DFT results

rhombohedral RbMnP3O9 [No. 146] / r²SCAN+U / distance to the next valence band of its spin 0.00 eV
cubic CsNa4Cu3F12 [No. 204] / r²SCAN / mean Bader charge (Cs) 0.91 e / mean Bader charge (Na) 0.90 e / mean Bader charge (Cu) 1.43 e / mean Bader charge (F) -0.74 e
cubic Cs4TlPb3F12 [No. 229] / r²SCAN / interband ε2 (3 eV) 0.05 / interband ε2 (5 eV) 3.4
tetragonal BeGa2S4 [No. 82] / r²SCAN / mean Bader basin volume (Be) 2.1 Å³ / mean Bader basin volume (Ga) 12.3 Å³ / mean Bader basin volume (S) 26.9 Å³